TM gives Ag2TeI6 [R-3] (remark: doubtful: it includes the strain energy of another functional's geometry) a formation energy of -0.4 eV/atom.